First-principles data

C$_{16}$H$_{4}$F$_{6}$As$_{2}$S$_{2}$ in P-1, triclinic was studied in HSE06+D3, where its ρ equals 2.225 g/cm^3, its avg. NN distance r$_{NN}$ equals 1.345 Å, its lattice parameter along the a axis equals 3.935 Å, its unit-cell parameter b equals 6.219 Å, its cell length c equals 16.29 Å and its mean As-site bond distance (CN = 2) equals 1.869 Å. Rb$_{2}$ZnS$_{2}$ in Ibam, orthorhombic was studied in r2SCAN meta-GGA, where its electron effective mass equals 0.29 m0. C8H14O4 in P1 was studied in HSE06+D3(BJ) (remark: doubtful), where its electron effective mass equals 6.00 m0. Within GLLB-SC, AuRhGeS4 in Imma (-2.25% biaxial strain in the (100) plane) is found to have a calculated electronic band gap of 0.8 eV. SrFeAl$_{2}$ in P2$_{1}$/m, monoclinic was studied in DFT (PBEsol), where its density of states N(E) averaged over approximately E$_{F}$ ± 0.4 eV equals 1.015 states/eV per atom, its G$_{H}$ equals 29.62 GPa, its isotropic Young's modulus in the Voigt–Reuss–Hill (VRH) scheme equals 74.14 GPa, its largest on-site spin moment equals 1.430 Bohr magnetons, its ν$_{H}$ equals 0.252 and its isotropic aggregate V$_{P}$ equals 4.739 km s⁻¹. NaAlSe$_{2}$ in I-42d, tetragonal was studied in SCAN+rVV10, where its hole eff. mass (directional harmonic avg.) equals 0.638 m0. Within DFT (PBEsol), In$_{2}$BiP in P-4m2, tetragonal is found to have a volume of 31 A^3/atom. Within r2SCAN meta-GGA, AuAl3In2Se8 in P-4 is found to have a volume of 26 A^3/atom.